First-principles data

reaction of NbF₅ with HI to form NbF₄I and HF in the gas phase / ωB97X-D3(BJ) / r_Nb–I (new bond in product 1) 2.59 Å / Mayer bond order of the new Nb-I bond in the first product 1.23 / Hirshfeld atomic charge of niobium in product 1 0.98 e / H-F distance (new bond, second product) 0.93 Å / Mayer bond order between the newly bonded H and F atoms in the second product 0.97
initial complex formed between NbI₅ and CH₃OH in the gas phase before protolytic cleavage to Nb(CH₃O)I₄ and HI, spin-zero state / ωB97X-D3(BJ) / Nb–I separation for the bond that undergoes scission in the reaction 2.70 Å / Mayer bond order of the Nb–I bond broken in the reaction 1.14 / H–O separation for the bond that undergoes scission in the reaction 0.97 Å / Mayer bond order of the H–O bond broken in the reaction 0.91 / d(Nb–O) for the bond formed by the reaction 2.35 Å / MBO of the Nb–O bond that forms in the reaction 0.29